## monoclinic HfO2 (P21/c), interstitial Co, net spin 0 μB at charge -1 and 1 μB at charge -2
DD-r2SCAN results
remark: one charge is never the lowest (negative U); the carrier changes its orbital on the way; one vibration describes it poorly; from an extrapolated curve; such barriers missed their lab check, and real ones can be far lower
classical capture barrier from the configuration-coordinate curves (electron capture at charge -1): 0.19 eV
Marcus capture barrier (electron capture at charge -1): 0.18 eV